crystal & symmetry & case & functional & calculated E$_g$ [eV] & experiment \\
\hline
SiO$_2$ & Ima2 & ε$_{biax}$ = +1% in the (001) plane & HSEsol & 7.43 & unstrained SiO2 (amorphous, fused silica): band gap = 9.0 eV (298 K) \\
AgInTe$_2$ & R3m & ε$_{biax}$ = -0.8% in the (11-20) plane & PBEsol & 0.00 & unstrained AgInTe2 (chalcopyrite, I-42d): band gap = 0.97 eV (300 K) \\